Calculated properties

crystal  space group  theory  result
intermetallic NiPd₂Zn  I4/mmm, tetragonal  r2SCAN meta-GGA  N_3d(EF) of Ni in states/(eV·Ni atom) 2.19; N_4d(EF) of Pd in states/(eV·Pd atom) 0.52; N_3d(EF) of Zn in states/(eV·Zn atom) 0.012
intermetallic HfTiMnRh  F-43m, cubic  r2SCAN meta-GGA  N_5d(EF) of Hf in states/(eV·Hf atom) 0.15; N_3d(EF) of Ti in states/(eV·Ti atom) 0.26; N_3d(EF) of Mn in states/(eV·Mn atom) 0.20; N_4d(EF) of Rh in states/(eV·Rh atom) 0.19
intermetallic Ba₂IrZn₂  C2/m, monoclinic  r2SCAN meta-GGA  N_5d(EF) of Ba in states/(eV·Ba atom) 0.66; N_5d(EF) of Ir in states/(eV·Ir atom) 0.35; N_3d(EF) of Zn in states/(eV·Zn atom) 0.007
Ni₆Be₅B (nickel beryllium boride)  Cmmm, orthorhombic  r2SCAN meta-GGA  N_3d(EF) of Ni in states/(eV·Ni atom) 0.50; N_2p(EF) of B in states/(eV·B atom) 0.27
intermetallic Y₂Pt₅Cu₅  Pmmm, orthorhombic  r2SCAN meta-GGA  N_4d(EF) of Y in states/(eV·Y atom) 0.34; N_5d(EF) of Pt in states/(eV·Pt atom) 0.25; N_3d(EF) of Cu in states/(eV·Cu atom) 0.11
SrAlF₆ (strontium aluminum fluoride)  R-3m, rhombohedral  r2SCAN meta-GGA  N_4d(EF) of Sr in states/(eV·Sr atom) 0.010; N_3p(EF) of Al in states/(eV·Al atom) 0.006; N_2p(EF) of F in states/(eV·F atom) 0.64
intermetallic CaPd₄Ga₈  I4/mmm, tetragonal  r2SCAN meta-GGA  N_3d(EF) of Ca in states/(eV·Ca atom) 0.45; N_4d(EF) of Pd in states/(eV·Pd atom) 0.21; N_4s(EF) of Ga in states/(eV·Ga atom) 0.078; N_4p(EF) of Ga in states/(eV·Ga atom) 0.24
intermetallic Fe₃Co  Pmma, orthorhombic  r2SCAN meta-GGA  N_3d(EF) of Fe in states/(eV·Fe atom) 0.29; N_3d(EF) of Co in states/(eV·Co atom) 0.17
Rb4KCe3Se8  R-3m  r2SCAN+rVV10  N_5d(EF) of Ce in states/(eV·Ce atom) 0.006; N_4f(EF) of Ce in states/(eV·Ce atom) 5.00; N_4p(EF) of Se in states/(eV·Se atom) 0.005
Hf4AlN2  Cmcm  r2SCAN meta-GGA  N_5d(EF) of Hf in states/(eV·Hf atom) 0.50; N_3p(EF) of Al in states/(eV·Al atom) 0.13; N_2p(EF) of N in states/(eV·N atom) 0.071
Mn₃AlC₂ (manganese aluminum carbide)  P6₃/mmc, hexagonal  r2SCAN meta-GGA  N_3d(EF) of Mn in states/(eV·Mn atom) 0.25; N_3p(EF) of Al in states/(eV·Al atom) 0.12; N_2p(EF) of C in states/(eV·C atom) 0.068
intermetallic Fe₂RhPt  P4/mmm, tetragonal  r2SCAN meta-GGA  N_3d(EF) of Fe in states/(eV·Fe atom) 0.62; N_4d(EF) of Rh in states/(eV·Rh atom) 0.42; N_5d(EF) of Pt in states/(eV·Pt atom) 0.22
intermetallic Ca₅Sn₄  C2/m, monoclinic  r2SCAN meta-GGA  N_3d(EF) of Ca in states/(eV·Ca atom) 0.31; N_5s(EF) of Sn in states/(eV·Sn atom) 0.023; N_5p(EF) of Sn in states/(eV·Sn atom) 0.24
BaNi5P3  Cmcm  r2SCAN meta-GGA  N_5d(EF) of Ba in states/(eV·Ba atom) 0.28; N_3d(EF) of Ni in states/(eV·Ni atom) 0.63; N_3p(EF) of P in states/(eV·P atom) 0.38
Pt₅Zn₂Ge (platinum zinc germanide)  Pbam, orthorhombic  r2SCAN meta-GGA  N_5d(EF) of Pt in states/(eV·Pt atom) 0.13; N_3d(EF) of Zn in states/(eV·Zn atom) 0.004; N_4s(EF) of Ge in states/(eV·Ge atom) 0.029; N_4p(EF) of Ge in states/(eV·Ge atom) 0.16
ScCu2Si3  C2/m  r2SCAN meta-GGA  N_3d(EF) of Sc in states/(eV·Sc atom) 0.46; N_3d(EF) of Cu in states/(eV·Cu atom) 0.084; N_3p(EF) of Si in states/(eV·Si atom) 0.17
La₆P₃OS₂  C2/m, monoclinic  r2SCAN+rVV10  N_5d(EF) of La in states/(eV·La atom) 0.51; N_4f(EF) of La in states/(eV·La atom) 0.092; N_3p(EF) of P in states/(eV·P atom) 0.075; N_2p(EF) of O in states/(eV·O atom) 0.049; N_3p(EF) of S in states/(eV·S atom) 0.054
TiRhSi (titanium rhodium silicide)  P-62m, hexagonal  r2SCAN meta-GGA  N_3d(EF) of Ti in states/(eV·Ti atom) 1.20; N_4d(EF) of Rh in states/(eV·Rh atom) 0.68; N_3p(EF) of Si in states/(eV·Si atom) 0.20
intermetallic NiPd₆Pt  P4/mmm, tetragonal  r2SCAN meta-GGA  N_3d(EF) of Ni in states/(eV·Ni atom) 1.61; N_4d(EF) of Pd in states/(eV·Pd atom) 1.06; N_5d(EF) of Pt in states/(eV·Pt atom) 1.15
intermetallic LaNi₄ZnGa₂  R-3m, rhombohedral  r2SCAN meta-GGA  N_5d(EF) of La in states/(eV·La atom) 0.65; N_4f(EF) of La in states/(eV·La atom) 0.080; N_3d(EF) of Ni in states/(eV·Ni atom) 0.47; N_3d(EF) of Zn in states/(eV·Zn atom) 0.012; N_4s(EF) of Ga in states/(eV·Ga atom) 0.053; N_4p(EF) of Ga in states/(eV·Ga atom) 0.37
Sc2Pd9Te  P4/mmm  r2SCAN meta-GGA  N_3d(EF) of Sc in states/(eV·Sc atom) 0.35; N_4d(EF) of Pd in states/(eV·Pd atom) 0.38; N_5s(EF) of Te in states/(eV·Te atom) 0.041; N_5p(EF) of Te in states/(eV·Te atom) 1.01
Th₃BSe₂  C2/m, monoclinic  r2SCAN+rVV10  N_6d(EF) of Th in states/(eV·Th atom) 0.44; N_5f(EF) of Th in states/(eV·Th atom) 0.22; N_2p(EF) of B in states/(eV·B atom) 0.10; N_4p(EF) of Se in states/(eV·Se atom) 0.045
intermetallic Tb₅Au₂Bi  I4/mcm, tetragonal  r2SCAN meta-GGA  N_5d(EF) of Tb in states/(eV·Tb atom) 0.92; N_5d(EF) of Au in states/(eV·Au atom) 0.080; N_6s(EF) of Bi in states/(eV·Bi atom) 0.018; N_6p(EF) of Bi in states/(eV·Bi atom) 0.18
intermetallic Zr₃Cu₄Zn₄  Immm, orthorhombic  r2SCAN meta-GGA  N_4d(EF) of Zr in states/(eV·Zr atom) 1.21; N_3d(EF) of Cu in states/(eV·Cu atom) 0.12; N_3d(EF) of Zn in states/(eV·Zn atom) 0.013
Sr₂RhCu₃Sb₄ (strontium rhodium copper antimonide)  P-4m2, tetragonal  r2SCAN meta-GGA  N_4d(EF) of Sr in states/(eV·Sr atom) 0.28; N_4d(EF) of Rh in states/(eV·Rh atom) 0.81; N_3d(EF) of Cu in states/(eV·Cu atom) 0.097; N_5s(EF) of Sb in states/(eV·Sb atom) 0.040; N_5p(EF) of Sb in states/(eV·Sb atom) 0.36
SrRh₆Sn₃Si (strontium rhodium tin silicide)  P-6m2, hexagonal  r2SCAN meta-GGA  N_4d(EF) of Sr in states/(eV·Sr atom) 0.24; N_4d(EF) of Rh in states/(eV·Rh atom) 0.75; N_5s(EF) of Sn in states/(eV·Sn atom) 0.031; N_5p(EF) of Sn in states/(eV·Sn atom) 0.19; N_3p(EF) of Si in states/(eV·Si atom) 0.12
intermetallic CaIn₁₅Sn₄  P4/mmm, tetragonal  r2SCAN meta-GGA  N_3d(EF) of Ca in states/(eV·Ca atom) 0.34; N_5s(EF) of In in states/(eV·In atom) 0.12; N_5p(EF) of In in states/(eV·In atom) 0.29; N_5s(EF) of Sn in states/(eV·Sn atom) 0.084; N_5p(EF) of Sn in states/(eV·Sn atom) 0.43
intermetallic SrAu₂In₄  Cmmm, orthorhombic  r2SCAN meta-GGA  N_4d(EF) of Sr in states/(eV·Sr atom) 0.28; N_5d(EF) of Au in states/(eV·Au atom) 0.063; N_5s(EF) of In in states/(eV·In atom) 0.077; N_5p(EF) of In in states/(eV·In atom) 0.29
Ca₃Ni₂Si₇ (calcium nickel silicide)  Cmmm, orthorhombic  r2SCAN meta-GGA  N_3d(EF) of Ca in states/(eV·Ca atom) 0.33; N_3d(EF) of Ni in states/(eV·Ni atom) 0.41; N_3p(EF) of Si in states/(eV·Si atom) 0.38
intermetallic SrCa₂Pd  Pnma, orthorhombic  r2SCAN meta-GGA  N_4d(EF) of Sr in states/(eV·Sr atom) 0.61; N_3d(EF) of Ca in states/(eV·Ca atom) 0.37; N_4d(EF) of Pd in states/(eV·Pd atom) 0.067
intermetallic Hf₉Mo₄Co  P6₃/mmc, hexagonal  r2SCAN meta-GGA  N_5d(EF) of Hf in states/(eV·Hf atom) 0.69; N_4d(EF) of Mo in states/(eV·Mo atom) 0.80; N_3d(EF) of Co in states/(eV·Co atom) 0.58
Sr2Pt9Al16  Immm  r2SCAN meta-GGA  N_4d(EF) of Sr in states/(eV·Sr atom) 0.47; N_5d(EF) of Pt in states/(eV·Pt atom) 0.18; N_3p(EF) of Al in states/(eV·Al atom) 0.28